Simulation summary

Q: What does DFT-r2SCAN give for TiIr₄Zn₂Ge (P4/mmm, No. 123)?
A: The total DOS at the Fermi energy calculated with SOC is 0.26 per eV per atom.

Q: What does DFT-r2SCAN give for Sc₄CSe₃ (Cmmm, No. 65)?
A: The single-crystal elastic constant C44 is 63.5 GPa, the single-crystal elastic constant C55 is 87.5 GPa and the single-crystal elastic constant C66 is 60.4 GPa.